{"formula": "Cu3Si3B2", "sg": "P-1, No. 2", "case": "no spin", "xc": "r²SCAN", "volume [Å^3/atom]": 12.3}
{"formula": "Zr5C4Sb", "sg": "P63/mmc", "xc": "r²SCAN", "volume [Å^3/atom]": 15.0}